DFT results

According to DFT (r2SCAN), an O atom (bonded to 1 In, 1 Ga and 1 Zn; to 1 In, 2 Ga and 1 Zn without the defect; 1.85 Å from the defect) at interstitial H (charge +1; as a hydroxyl; nearest metals Ga at 2.3 Å, Ga at 2.7 Å, In at 2.8 Å, Zn at 2.9 Å and In at 3.0 Å) in amorphous InGaZnO4 generated with a cooling rate of 3 K/ps (remark: such values missed their lab check; a learned potential made the glass; includes a lasting rearrangement of the glass) has a quadrupole coupling C_Q of ¹⁷O of -2.94 MHz and a field-gradient asymmetry η of 0.76.